DFT results

NH3* on Ir(211) (1.09 nm² of surface per periodic cell) was studied in RPBE//rev-vdW-DF2 (remark: at best metastable in rev-vdW-DF2), where its coverage-averaged adsorption energy at 9.1/nm², per adsorbate, negative when stable equals 0.02 eV.
Within optB88-vdW//rev-vdW-DF2, an adlayer of NO on Al/Ir-terminated IrAl(110) (1.02 nm² cell) (remark: not checked against measurements; at best metastable in rev-vdW-DF2) is found to have a coverage-averaged adsorption energy at 13.7/nm², per adsorbate, negative when stable of -1.18 eV.
an overlayer of NO on Si-terminated NbSi2(10-12) (1.53 nm² of surface per periodic cell) was studied in optB88-vdW//rev-vdW-DF2 (remark: not checked against measurements; the surface itself rearranges; at best metastable in rev-vdW-DF2; lies above a mixture of thinner and denser layers in rev-vdW-DF2), where its coverage-averaged adsorption energy at 9.1/nm², per adsorbate, negative when stable equals -2.21 eV.
an adlayer of C6H6 on Ru(0001) (1.02 nm² cell) was studied in rev-vdW-DF2 (remark: not checked against measurements; a forced packing, past saturation), where its coverage-averaged adsorption energy at 3.9/nm², per adsorbate, negative when stable equals -0.42 eV.